DFT results

[HLE17] ZrPt2Se4Te2 (space group No. 8), 2D sheet, 1-layer-thick film (remark: doubtful): ionization energy = 6.24 eV
[DFT-r2SCAN] alpha-NaVO3, (110) surface, 13.8 Å thick film: ionization energy = 7.22 eV
[TASK] NaPrO2 (space group No. 141), (001) surface, 5.4 Å thick film: ionization energy = 1.12 eV
[TASK] TiSiO4 (space group P-421m), (001) surface, 5.7 Å film: ionization energy = 7.88 eV